First-principles data

At the HSE06-D3(BJ)//r²SCAN+rVV10 level, the reaction InH2* + F* + H2(g) → InH3* + HF(g) at a top In atom (originally bonded to 6 F) on InF3(01-12) facet (1.17 nm² supercell) (remark: not checked against measurements; a state may be metastable) shows a reaction energy of the ligand's uptake of 0.90 eV.
At the RPBE//r²SCAN+rVV10 level, the reaction Ni* + Hacnac(g) → Ni(acnac)* + H* (on O) (acnac = 4-iminopent-2-en-2-olate) at a top Ni atom (originally bonded to 5 O) on bare NiO(100) (1.38 nm² cell) (remark: not checked against measurements) shows a reaction energy of the ligand's uptake of 0.37 eV.